rock-salt MnN in Fm-3m, Bi substituting for Mn, 1 in 16
functional: DFT (r2SCAN)
remark: not the ground state; doubtful
substitution energy: 5.2 eV